Calculated properties

Crystal; Symmetry; System; Functional; Remark; Surface energy [J/m²]
BeZnS2; Cm; (11-20) surface, 5.4 Å film; LDA; doubtful: it includes the strain energy of another functional's geometry; 0.71